Calculated properties

Q: What does ωB97X-D3(BJ) give for the protonolysis reaction HfI<sub>4</sub>(g) + PH<sub>3</sub>(g) → Hf(PH<sub>2</sub>)I<sub>3</sub>(g) + HI(g)?
A: The activation entropy at 298 K and 1 bar (from separated reactants, singlet path) is -131.4 J/(mol K) and the zero-point contribution to the activation enthalpy (from separated reactants, singlet path) is -3.9 kJ/mol.

Task: estimate the ωB97X-D3(BJ) result for the gas-phase protolysis Rh(C2H4)2(acac) + PH3 → Rh(C2H4)2(PH2) + Hacac (Hacac: acetylacetone (enol), acac: acetylacetonate).
Answer: activation entropy at 298 K and 1 bar (from separated reactants, singlet path) -132.3 J/(mol K) and zero-point contribution to the activation enthalpy (from separated reactants, singlet path) -4.0 kJ/mol

Q: What does ωB97X-D3(BJ) give for the gas-phase ligand exchange SiHCl3 + SnCl4 → SiCl4 + SnHCl3?
A: The activation entropy at 298 K and 1 bar (from separated reactants, singlet path) is -168.4 J/(mol K) and the zero-point contribution to the activation enthalpy (from separated reactants, singlet path) is 2.0 kJ/mol.

Task: estimate the ωB97X-D3(BJ) result for the gas-phase abstraction Ru(acac)2(CO)2 + OH → Ru(CH3C(O)CHC(CH2)O)(acac)(CO)2 + H2O (acac: acetylacetonate).
Answer: activation entropy at 298 K and 1 bar (from separated reactants, doublet path) -151.6 J/(mol K) and zero-point contribution to the activation enthalpy (from separated reactants, doublet path) -3.6 kJ/mol

Task: estimate the PBE0-D3(BJ) result for the gas-phase reaction Al(iPr-amd)Cl2 → Al(CH3)Cl2 + CH3CH(CH3)NC(CH3)NCHCH3 (iPr-amd: N,N'-diisopropylacetamidinate) (remark: the same calculation in ωB97M-V missed its lab check on main-group barriers; the saddle lies below the separated products; a bond opens before this saddle, over an unknown barrier).
Answer: activation entropy at 298 K and 1 bar (one step) -18 J/(mol K)

Q: What does ωB97X-D3(BJ) give for the ligand-exchange reaction Mo(C3H5)(C5H5)(CO)2 + SiCl<sub>4</sub> → MoCl(C5H5)(CO)2 + SiCl<sub>3</sub>CH<sub>2</sub>CHCH<sub>2</sub> in the gas phase?
A: The activation entropy at 298 K and 1 bar (from separated reactants, singlet path) is -179.4 J/(mol K) and the zero-point contribution to the activation enthalpy (from separated reactants, singlet path) is 2.3 kJ/mol.

Task: estimate the ωB97X-D3(BJ) result for the gas-phase abstraction AlH(CH3)2 + CF3 → AlH(CH2)(CH3) + CHF3.
Answer: activation entropy at 298 K and 1 bar (from separated reactants, doublet path) -160.2 J/(mol K) and zero-point contribution to the activation enthalpy (from separated reactants, doublet path) -8.3 kJ/mol

Q: What does ωB97X-D3(BJ) give for the gas-phase protolysis WO2Cl2 + PH3 → WO2(PH2)Cl + HCl?
A: The activation entropy at 298 K and 1 bar (from separated reactants, singlet path) is -142.8 J/(mol K) and the zero-point contribution to the activation enthalpy (from separated reactants, singlet path) is -2.2 kJ/mol.

Q: What does ωB97X-D3(BJ) give for the gas-phase protolysis Sn(CH3O)Cl3 + CH3OH → Sn(CH3O)2Cl2 + HCl?
A: The activation entropy at 298 K and 1 bar (from separated reactants, singlet path) is -170.0 J/(mol K) and the zero-point contribution to the activation enthalpy (from separated reactants, singlet path) is -7.6 kJ/mol.

Task: estimate the ωB97X-D3(BJ) result for the gas-phase abstraction Pt(MeCp)(CH3)3 + O → Pt(MeCp)(CH2)(CH3)2 + OH.
Answer: activation entropy at 298 K and 1 bar (from separated reactants, triplet path) -127.3 J/(mol K) and zero-point contribution to the activation enthalpy (from separated reactants, triplet path) -12.0 kJ/mol

Q: What does ωB97X-D3(BJ) give for the gas-phase reaction Mo(N(CH3)2)4 + Si(NH2)4 → Mo(NHSi(NH2)3)(N(CH3)2)3 + HN(CH3)2 (second reactant: a molecular model of an amino group; surface modeled: silicon nitride) (remark: another of the model's groups binds in the highest saddle, which may lie too low)?
A: The activation entropy at 298 K and 1 bar (from separated reactants, singlet path) is -210.0 J/(mol K) and the zero-point contribution to the activation enthalpy (from separated reactants, singlet path) is 1.5 kJ/mol.

Q: What does ωB97X-D3(BJ) give for the gas-phase abstraction pathway from B(CH<sub>3</sub>)<sub>3</sub> + Cl to B(CH<sub>2</sub>)(CH<sub>3</sub>)<sub>2</sub> + HCl?
A: The activation entropy at 298 K and 1 bar (from separated reactants, doublet path) is -107.4 J/(mol K) and the zero-point contribution to the activation enthalpy (from separated reactants, doublet path) is -16.3 kJ/mol.